Computed values

Crystal	Symmetry	System	Method	Nearest-neighbor distance of Cl at the dislocation core, charge state +1 [Å]	Löwdin charge on Cl at the dislocation core in charge state +1 [e]	Distance of the lowest-energy site from the dislocation core centre, charge state +1 [Å]	Percentage excess in Voronoi volume, in the pristine core, at its preferred site in charge state +1 [%]
Si	Fd-3m	interstitial Cl at the Frank partial of vacancy type, Burgers vector 1/3⟨111⟩, line along ⟨110⟩, fault plane (111), core structure: 5/7 ring, with every atom fourfold, one defect per 15.4 Å of line	r²SCAN	2.22	-0.07	2.7	4.3